Simulation summary

Formula, Symmetry, Case, Functional, Reduction limit against Mg [V], Capacity for Mg of the first step of reduction [mAh/g], Oxidation limit against Mg [V], Capacity for Mg of the first step of oxidation [mAh/g]
MgRh6Ge3P, #187, metal: Mg, DFT (r2SCAN), 0.38, 33, 0.56, 60
ilmenite-type MgMnO3, -, metal: Mg, r2SCAN+U, 2.46, 105, 3.17, 140